LAK on r²SCAN geometries run on amorphous In-Zn-O with In:Zn = 1:5, In atom (neighbours O at 2.09, 2.13, 2.16, 2.18 and 2.21 Å; nearest metal Zn at 2.97 Å; 4.91 Å from the defect) at an O vacancy (charge +1; the missing O was bonded to 1 In and 4 Zn; nearest metals Zn at 2.0 Å, Zn at 2.0 Å, Zn at 2.0 Å, In at 2.5 Å and Zn at 2.7 Å) (remark: a learned potential made the glass; it may ionize in a larger cell; this form is never the stable one in HSE06) finished: net s spin on the atom (in its PAW sphere) = 0.002 electrons, net p spin on the atom (in its PAW sphere) = 0.000 electrons, net d spin on the atom (in its PAW sphere) = 0.000 electrons
HSE06 on r²SCAN geometries run on melt-quenched amorphous InGaZnO4 (quench rate 3 K/ps), In atom (neighbours O at 2.09, 2.09, 2.13, 2.14 and 2.21 Å; nearest metal Ga at 3.04 Å; 5.07 Å from the defect) at an O vacancy (charge +1; the missing O was bonded to 3 In and 1 Zn; nearest metals In at 2.1 Å, Zn at 2.2 Å, In at 2.6 Å, In at 3.1 Å and In at 3.3 Å) (remark: a learned potential made the glass; it may ionize in a larger cell; this form is never the stable one in HSE06) finished: net s spin on the atom (in its PAW sphere) = 0.010 electrons, net p spin on the atom (in its PAW sphere) = 0.003 electrons, net d spin on the atom (in its PAW sphere) = 0.001 electrons
HSE06 on r²SCAN geometries run on amorphous In-Ga-O with In:Ga = 1:2, In atom (neighbours O at 2.11, 2.12, 2.12 and 2.30 Å; nearest metal Ga at 2.88 Å; 3.34 Å from the defect) at an O vacancy holding one H (charge 0; as H on metal; the missing O was bonded to 1 In and 2 Ga; nearest metals Ga at 1.6 Å, Ga at 1.7 Å, In at 2.9 Å, Ga at 3.1 Å and Ga at 3.2 Å) (remark: a learned potential made the glass; this form is never the stable one in HSE06) finished: net s spin on the atom (in its PAW sphere) = 0.051 electrons, net p spin on the atom (in its PAW sphere) = 0.053 electrons, net d spin on the atom (in its PAW sphere) = 0.017 electrons
HSE06 on r²SCAN geometries run on amorphous In-Ga-Zn-O (In:Ga:Zn = 1:3:2), Ga atom (neighbours O at 1.87, 1.88 and 1.89 Å; nearest metal Zn at 2.90 Å; 1.75 Å from the defect) with the most spin in its sphere at an O vacancy (charge +1; the missing O was bonded to 2 Ga and 2 Zn; nearest metals Zn at 1.6 Å, Ga at 1.8 Å, Ga at 2.3 Å, Zn at 2.4 Å and Ga at 3.4 Å) (remark: a learned potential made the glass; this form is never the stable one in HSE06) finished: net s spin on the atom (in its PAW sphere) = 0.118 electrons, net p spin on the atom (in its PAW sphere) = 0.104 electrons, net d spin on the atom (in its PAW sphere) = 0.008 electrons
HSE06 on r²SCAN geometries run on amorphous In-Zn oxide (In:Zn = 1:2), O atom (neighbours Zn at 1.98 Å (which has 4 O), Zn at 2.01 Å (4 O), In at 2.15 Å (5 O), In at 2.33 Å (4 O); 3.18 Å from the defect) at an O vacancy (charge +1; the missing O was bonded to 1 In and 3 Zn; nearest metals Zn at 1.9 Å, Zn at 2.5 Å, In at 2.5 Å, Zn at 2.7 Å and Zn at 3.0 Å) (remark: a learned potential made the glass; this form is never the stable one in HSE06) finished: net s spin on the atom (in its PAW sphere) = 0.011 electrons, net p spin on the atom (in its PAW sphere) = 0.095 electrons
LAK on r²SCAN geometries run on amorphous In-Ga-Zn-O (In:Ga:Zn = 1:1:2), H atom (neighbours Zn at 1.80 Å (which has 3 O), Zn at 1.83 Å (4 O); nearest O at 2.32 and 2.42 Å) with the most spin in its sphere at interstitial H (charge 0; as H on metal; nearest metals Zn at 1.8 Å, Zn at 1.8 Å, Ga at 2.5 Å, Zn at 2.9 Å and Zn at 3.0 Å) (remark: a learned potential made the glass; the structure isn't a minimum in HSE06; this form is never the stable one in HSE06) finished: net s spin on the atom (in its PAW sphere) = 0.197 electrons
LAK on r²SCAN geometries run on amorphous Ga-Zn-O with Ga:Zn = 1:1, O atom (neighbours Ga at 1.85 Å (which has 3 O), Ga at 1.89 Å (4 O), Zn at 1.93 Å (4 O); 3.13 Å from the defect) at an O vacancy (charge +1; the missing O was bonded to 2 Ga and 1 Zn; nearest metals Ga at 1.9 Å, Ga at 1.9 Å, Ga at 3.5 Å, Ga at 3.6 Å and Zn at 3.6 Å) (remark: a learned potential made the glass; the structure isn't a minimum in HSE06; this form is never the stable one in HSE06) finished: net s spin on the atom (in its PAW sphere) = 0.005 electrons, net p spin on the atom (in its PAW sphere) = 0.060 electrons
DFT-r2SCAN run on amorphous In-Ga-Zn-O (In:Ga:Zn = 1:2:1), In atom (neighbours O at 2.08, 2.09, 2.16, 2.18 and 2.25 Å; nearest metal Ga at 3.18 Å; 4.52 Å from the defect) at an O vacancy (charge +1; the missing O was bonded to 1 In, 2 Ga and 1 Zn; nearest metals Ga at 1.8 Å, In at 1.9 Å, Ga at 2.5 Å, Zn at 2.6 Å and Ga at 3.8 Å) (remark: a learned potential made the glass; this form is never the stable one in HSE06) finished: net s spin on the atom (in its PAW sphere) = 0.003 electrons, net p spin on the atom (in its PAW sphere) = 0.001 electrons, net d spin on the atom (in its PAW sphere) = 0.000 electrons
HSE06 on r²SCAN geometries run on amorphous In-Ga-Zn-O (In:Ga:Zn = 4:1:1), O atom (neighbours In at 2.10 Å (which has 4 O), In at 2.12 Å (4 O), In at 2.27 Å (6 O), In at 2.36 Å (6 O); 2.73 Å from the defect) at an O vacancy (charge +1; the missing O was bonded to 4 In; nearest metals In at 1.8 Å, In at 2.1 Å, In at 2.2 Å, In at 2.6 Å and In at 3.6 Å) (remark: a learned potential made the glass; this form is never the stable one in HSE06) finished: net s spin on the atom (in its PAW sphere) = 0.007 electrons, net p spin on the atom (in its PAW sphere) = 0.064 electrons
DFT-r2SCAN run on amorphous Ga-Zn-O with Ga:Zn = 5:1, Ga atom (neighbours O at 1.80, 1.85 and 1.89 Å; nearest metal Ga at 2.59 Å; 1.95 Å from the defect) with the most spin in its sphere at an O vacancy holding one H (charge 0; as H on metal; the missing O was bonded to 3 Ga; nearest metals Ga at 1.9 Å, Ga at 1.9 Å, Ga at 2.0 Å, Ga at 3.6 Å and Zn at 3.7 Å) (remark: a learned potential made the glass; this form is never the stable one in HSE06) finished: net s spin on the atom (in its PAW sphere) = 0.064 electrons, net p spin on the atom (in its PAW sphere) = 0.082 electrons, net d spin on the atom (in its PAW sphere) = 0.013 electrons
LAK on r²SCAN geometries run on amorphous In-Zn-O with In:Zn = 1:3, In atom (neighbours O at 2.08, 2.13 and 2.13 Å; nearest metal Zn at 2.78 Å; 2.13 Å from the defect) with the most spin in its sphere at an O vacancy holding one H (charge 0; as H on metal; the missing O was bonded to 2 In and 2 Zn; nearest metals Zn at 2.0 Å, In at 2.1 Å, In at 2.4 Å, Zn at 3.0 Å and Zn at 3.1 Å) (remark: a learned potential made the glass; this form is never the stable one in HSE06) finished: net s spin on the atom (in its PAW sphere) = 0.152 electrons, net p spin on the atom (in its PAW sphere) = 0.108 electrons, net d spin on the atom (in its PAW sphere) = -0.008 electrons
LAK on r²SCAN geometries run on amorphous In-Ga-Zn-O (In:Ga:Zn = 2:1:2), O atom (neighbours Ga at 1.87 Å (which has 3 O), Zn at 2.01 Å (4 O), In at 2.22 Å (5 O), Ga at 2.23 Å (5 O); 2.87 Å from the defect) at an O vacancy (charge +1; the missing O was bonded to 2 Ga and 1 Zn; nearest metals Ga at 1.7 Å, Zn at 2.0 Å, Ga at 2.3 Å, Zn at 3.0 Å and In at 3.1 Å) (remark: a learned potential made the glass; it may ionize in a larger cell; this form is never the stable one in HSE06) finished: net s spin on the atom (in its PAW sphere) = 0.008 electrons, net p spin on the atom (in its PAW sphere) = 0.049 electrons
DFT-r2SCAN run on amorphous In-Zn-O with In:Zn = 2:1, O atom (neighbours Zn at 1.93 Å (which has 4 O), Zn at 2.00 Å (4 O), Zn at 2.02 Å (4 O), In at 2.33 Å (6 O); 3.11 Å from the defect) at an O vacancy (charge +1; the missing O was bonded to 2 In and 2 Zn; nearest metals In at 1.8 Å, Zn at 2.3 Å, Zn at 2.6 Å, In at 2.6 Å and Zn at 3.3 Å) (remark: a learned potential made the glass; it may ionize in a larger cell; this form is never the stable one in HSE06) finished: net s spin on the atom (in its PAW sphere) = 0.006 electrons, net p spin on the atom (in its PAW sphere) = 0.089 electrons
HSE06 on r²SCAN geometries run on amorphous In-Zn oxide (In:Zn = 5:1), O atom (neighbours In at 2.10 Å (which has 5 O), In at 2.12 Å (5 O), In at 2.15 Å (6 O); 2.96 Å from the defect) at an O vacancy (charge +1; the missing O was bonded to 3 In; nearest metals In at 1.9 Å, In at 2.0 Å, In at 2.1 Å, In at 3.5 Å and In at 3.8 Å) (remark: a learned potential made the glass; it may ionize in a larger cell; this form is never the stable one in HSE06) finished: net s spin on the atom (in its PAW sphere) = 0.005 electrons, net p spin on the atom (in its PAW sphere) = 0.041 electrons
HSE06 on r²SCAN geometries run on amorphous-phase Ga2O3, Ga atom (neighbours O at 1.86, 1.88 and 1.89 Å; nearest metal Ga at 2.92 Å; 1.85 Å from the defect) with the most spin in its sphere at an O vacancy (charge +1; the missing O was bonded to 3 Ga; nearest metals Ga at 1.8 Å, Ga at 1.8 Å, Ga at 1.9 Å, Ga at 3.4 Å and Ga at 3.5 Å) (remark: a learned potential made the glass; this form is never the stable one in HSE06) finished: net s spin on the atom (in its PAW sphere) = 0.133 electrons, net p spin on the atom (in its PAW sphere) = 0.120 electrons, net d spin on the atom (in its PAW sphere) = 0.008 electrons
DFT-r2SCAN run on amorphous In-Ga-Zn oxide (In:Ga:Zn = 1:3:6), Zn atom (neighbours O at 1.90, 1.92, 1.96 and 2.40 Å; nearest metal Ga at 2.96 Å; 4.17 Å from the defect) at an O vacancy holding one H (charge 0; as H on metal; the missing O was bonded to 2 Ga and 1 Zn; nearest metals Ga at 1.8 Å, Zn at 2.0 Å, Ga at 2.4 Å, Zn at 2.5 Å and Zn at 3.1 Å) (remark: a learned potential made the glass; it may ionize in a larger cell; this form is never the stable one in HSE06) finished: net s spin on the atom (in its PAW sphere) = 0.004 electrons, net p spin on the atom (in its PAW sphere) = 0.003 electrons, net d spin on the atom (in its PAW sphere) = 0.002 electrons
LAK on r²SCAN geometries run on amorphous Ga-Zn-O with Ga:Zn = 1:2, Zn atom (neighbours O at 1.95, 2.10 and 2.16 Å; nearest metal Ga at 2.85 Å; 3.02 Å from the defect) with the most spin in its sphere at an O vacancy holding one H (charge 0; as H on metal; the missing O was bonded to 1 Ga and 3 Zn; nearest metals Ga at 1.8 Å, Zn at 2.1 Å, Zn at 2.2 Å, Zn at 3.0 Å and Ga at 3.3 Å) (remark: a learned potential made the glass; this form is never the stable one in HSE06) finished: net s spin on the atom (in its PAW sphere) = 0.156 electrons, net p spin on the atom (in its PAW sphere) = 0.077 electrons, net d spin on the atom (in its PAW sphere) = -0.015 electrons
HSE06 on r²SCAN geometries run on amorphous In-Ga-Zn-O (In:Ga:Zn = 1:4:1), O atom (neighbours Ga at 1.87 Å (which has 5 O), Ga at 1.93 Å (4 O), In at 2.15 Å (6 O); 2.85 Å from the defect) at an O vacancy (charge +1; the missing O was bonded to 1 In, 2 Ga and 1 Zn; nearest metals Ga at 1.8 Å, In at 2.3 Å, Zn at 2.7 Å, Ga at 2.8 Å and Zn at 3.2 Å) (remark: a learned potential made the glass; this form is never the stable one in HSE06) finished: net s spin on the atom (in its PAW sphere) = 0.009 electrons, net p spin on the atom (in its PAW sphere) = 0.041 electrons
DFT-r2SCAN run on amorphous In-Zn-O with In:Zn = 1:1, O atom (neighbours In at 2.05 Å (which has 4 O), Zn at 2.10 Å (4 O), Zn at 2.11 Å (4 O), In at 2.19 Å (5 O); 2.87 Å from the defect) at an O vacancy (charge +1; the missing O was bonded to 4 In; nearest metals In at 2.1 Å, In at 2.3 Å, In at 2.4 Å, In at 2.4 Å and Zn at 3.3 Å) (remark: a learned potential made the glass; it may ionize in a larger cell; this form is never the stable one in HSE06) finished: net s spin on the atom (in its PAW sphere) = 0.004 electrons, net p spin on the atom (in its PAW sphere) = 0.029 electrons
HSE06 on r²SCAN geometries run on amorphous In-Ga-Zn-O (In:Ga:Zn = 3:1:2), O atom (neighbours Ga at 1.94 Å (which has 6 O), Zn at 1.99 Å (5 O), In at 2.05 Å (3 O), Zn at 2.33 Å (5 O); 3.69 Å from the defect) at an O vacancy (charge +1; the missing O was bonded to 1 In, 2 Ga and 1 Zn; nearest metals In at 1.8 Å, Ga at 2.1 Å, Zn at 2.1 Å, Ga at 2.2 Å and In at 3.8 Å) (remark: a learned potential made the glass; it may ionize in a larger cell; this form is never the stable one in HSE06) finished: net s spin on the atom (in its PAW sphere) = 0.004 electrons, net p spin on the atom (in its PAW sphere) = 0.036 electrons
HSE06 on r²SCAN geometries run on amorphous In-Ga-Zn-O (In:Ga:Zn = 2:1:1), Zn atom (neighbours O at 1.96, 1.97, 2.00 and 2.04 Å; nearest metal Zn at 2.71 Å; 4.6 Å from the defect) at an O vacancy (charge +1; the missing O was bonded to 2 In and 1 Ga; nearest metals In at 1.9 Å, Ga at 2.2 Å, In at 2.2 Å, Zn at 3.8 Å and In at 3.9 Å) (remark: a learned potential made the glass; this form is never the stable one in HSE06) finished: net s spin on the atom (in its PAW sphere) = 0.001 electrons, net p spin on the atom (in its PAW sphere) = 0.002 electrons, net d spin on the atom (in its PAW sphere) = 0.001 electrons
HSE06 on r²SCAN geometries run on amorphous In-Ga-Zn-O (In:Ga:Zn = 5:1:6), In atom (neighbours O at 2.07, 2.07, 2.08 and 2.15 Å; nearest metal In at 3.11 Å; 2.02 Å from the defect) at an O vacancy (charge +1; the missing O was bonded to 2 In and 2 Zn; nearest metals Zn at 2.0 Å, In at 2.0 Å, In at 2.1 Å, Zn at 2.2 Å and Zn at 3.1 Å) (remark: a learned potential made the glass; it may ionize in a larger cell; this form is never the stable one in HSE06) finished: net s spin on the atom (in its PAW sphere) = 0.011 electrons, net p spin on the atom (in its PAW sphere) = 0.008 electrons, net d spin on the atom (in its PAW sphere) = 0.005 electrons
HSE06 on r²SCAN geometries run on amorphous In-Ga-O with In:Ga = 1:5, O atom (neighbours Ga at 1.83 Å (which has 4 O), Ga at 1.90 Å (4 O), In at 2.16 Å (5 O); 2.46 Å from the defect) at an O vacancy (charge +1; the missing O was bonded to 1 In and 2 Ga; nearest metals Ga at 2.1 Å, In at 2.1 Å, Ga at 2.6 Å, Ga at 2.9 Å and Ga at 3.4 Å) (remark: a learned potential made the glass; it may ionize in a larger cell; this form is never the stable one in HSE06) finished: net s spin on the atom (in its PAW sphere) = 0.018 electrons, net p spin on the atom (in its PAW sphere) = 0.040 electrons
HSE06 on r²SCAN geometries run on amorphous In-Ga-Zn-O (In:Ga:Zn = 3:1:1), In atom (neighbours O at 2.09, 2.14, 2.16, 2.19 and 2.25 Å; nearest metal In at 3.24 Å; 4.52 Å from the defect) at an O vacancy (charge +1; the missing O was bonded to 1 In and 3 Zn; nearest metals In at 2.1 Å, Zn at 2.2 Å, Zn at 2.5 Å, Zn at 2.7 Å and Zn at 3.3 Å) (remark: a learned potential made the glass; it may ionize in a larger cell; this form is never the stable one in HSE06) finished: net s spin on the atom (in its PAW sphere) = 0.006 electrons, net p spin on the atom (in its PAW sphere) = 0.000 electrons, net d spin on the atom (in its PAW sphere) = 0.000 electrons
HSE06 on r²SCAN geometries run on amorphous Ga-Zn-O with Ga:Zn = 1:5, Zn atom (neighbours O at 1.93, 1.96, 2.00 and 2.03 Å; nearest metal Zn at 2.91 Å; 5.93 Å from the defect) at an O vacancy holding one H (charge 0; as H on metal; the missing O was bonded to 1 Ga and 2 Zn; nearest metals Ga at 1.6 Å, Zn at 2.1 Å, Zn at 2.9 Å, Zn at 3.1 Å and Zn at 3.5 Å) (remark: a learned potential made the glass; this form is never the stable one in HSE06) finished: net s spin on the atom (in its PAW sphere) = 0.001 electrons, net p spin on the atom (in its PAW sphere) = 0.001 electrons, net d spin on the atom (in its PAW sphere) = 0.001 electrons
LAK on r²SCAN geometries run on amorphous In-Ga oxide (In:Ga = 3:1), In atom (neighbours O at 2.15, 2.22, 2.25, 2.26, 2.28 and 2.31 Å; nearest metal In at 3.31 Å; 4.7 Å from the defect) at an O vacancy (charge +1; the missing O was bonded to 3 In and 1 Ga; nearest metals Ga at 1.9 Å, In at 2.1 Å, In at 2.4 Å, In at 2.5 Å and In at 3.7 Å) (remark: a learned potential made the glass; this form is never the stable one in HSE06) finished: net s spin on the atom (in its PAW sphere) = 0.003 electrons, net p spin on the atom (in its PAW sphere) = 0.003 electrons, net d spin on the atom (in its PAW sphere) = 0.002 electrons